First-principles data

Task: estimate the DFT-r2SCAN result for Cr dissolved in hexagonal Hf [P6_3/mmc, #194] (remark: this method missed its lab check on differences between solutes).
Answer: equilibrium activation energy for diffusion by the vacancy mechanism, relative to its most stable site 3.34 eV